We ran r2SCAN on gallium(III) antimonide (+2.4% biaxial strain in the (110) plane) and found that its volume is 29.9 Å³ per atom.